optB88-vdW run on tetragonal Hf2Pd in I4/mmm, no. 139 finished: DOS near EF (about ±0.2 eV) = 0.640 states/eV per atom, average band velocity magnitude at EF = 4.602 10⁵ m/s, GH = 57.04 GPa, E_Hill = 150.5 GPa, C11 = 224.2 GPa, C12 = 90.81 GPa